When a neutral Sb atom on Si's site in H-covered Si(001)-2×1 (2.36 nm² cell) is calculated with r2SCAN+rVV10 (remark: a state is metallic, and so sensitive to the k-mesh), the Hirshfeld charge of the Sb atom (in the ninth atomic layer) is 0.14 e.